According to rev-vdW-DF2//r2SCAN+rVV10, (dimethylamino)trimethylsilane adsorbed on bare (10-10) face of ruthenium (in-plane cell area 0.92 nm²) (remark: this method missed its lab check on desorption; its electronic state is in doubt; r2SCAN+rVV10's magnetism here may be an artefact) has an energy of molecular adsorption, with negative values meaning bound of -1.58 eV.
At the HSE06-D3(BJ)//r2SCAN+rVV10 level, MoO2Cl2 adsorbed on a full inhibitor layer of acetylacetone (enol) (bound by Hacac → C5H7O2* + H*; 0.7 per nm²) on a-SiO2 with an OH site density of 4.1 sites/nm² (in-plane cell area 1.45 nm²) (remark: not checked against measurements; one patch of a glass that a learned potential made; the slab has a lower form) shows an energy of molecular adsorption, with negative values meaning bound of -1.08 eV.
According to optB88-vdW//r2SCAN+rVV10, MoCl5 adsorbed on a full inhibitor layer of ethanol (bound by EtOH → C2H5O* + ½ H2; 6.7 per nm²) on bare (110) face of tungsten (in-plane cell area 1.48 nm²) (remark: not checked against measurements; the adsorbed precursor is ionized, so this holds only at about one per cell) has an energy of molecular adsorption, with negative values meaning bound of -1.95 eV.
According to r2SCAN+rVV10, Ge2H6 adsorbed on amorphous Si3N4 with 4.3 NH2 and 4.3 NH per nm² (1.16 nm² cell) (remark: not checked against measurements; one patch of a glass that a learned potential made; the slab has a lower form) has an energy of molecular adsorption, with negative values meaning bound of -0.50 eV.
According to HSE06-D3(BJ)//r2SCAN+rVV10, MoO2Cl2 adsorbed on a full inhibitor layer of butanethiol (bound by BuSH → C4H9S* + H*; 0.8 per nm²) on adsorbate-free amorphous HfO2 (in-plane cell area 1.19 nm²) (remark: not checked against measurements; one patch of a glass that a learned potential made) has an energy of molecular adsorption, with negative values meaning bound of -2.63 eV.
At the optB88-vdW//r2SCAN+rVV10 level, H2O adsorbed on a full inhibitor layer of acetic acid (bound by AcOH + OH* → C2H3O2* + H2O; 5.4 per nm²) on a-Al2O3 with an OH site density of 7.2 sites/nm² (in-plane cell area 1.11 nm²) (remark: r2SCAN+rVV10 missed its lab check on layers' densities and losses; one patch of a glass that a learned potential made; the slab has a lower form) shows an energy of molecular adsorption, with negative values meaning bound of -0.96 eV.
At the rev-vdW-DF2//r2SCAN+rVV10 level, 2,2,6,6-tetramethyl-3,5-heptanedione (enol) adsorbed on bare Mo(110) (1.54 nm² cell) (remark: this method missed its lab check on desorption) shows an energy of molecular adsorption, with negative values meaning bound of -2.69 eV.
At the optB88-vdW//r2SCAN+rVV10 level, tricarbonyl(trimethylenemethane)ruthenium adsorbed on a full inhibitor layer of trimethoxy(propyl)silane (bound by Si(nPr)(OMe)3 + H* → SiC5H13O2* + CH4O; 1.8 per nm²) on O-covered TiN(111) (1 ML O in the sites the next N layer would occupy), 1/3 of the O carrying H (in-plane cell area 1.62 nm²) (remark: not checked against measurements) shows an energy of molecular adsorption, with negative values meaning bound of -0.78 eV.